HSE06 on r2SCAN geometries run on amorphous InGaZnO4, O atom (bonded to 4 In; 3.83 Å from the defect) at interstitial H (charge -1; as a hydroxyl; nearest metals Ga at 2.6 Å, Zn at 2.6 Å, Zn at 2.7 Å, In at 3.0 Å and Ga at 3.2 Å) (remark: such values missed their lab check; a learned potential made the glass; it may ionize in a larger cell; metals trap two of the electrons, and in HSE06 such forms are almost never as stable as charge +1; includes a lasting rearrangement of the glass) finished: ¹⁷O quadrupolar coupling constant C_Q = -1.77 MHz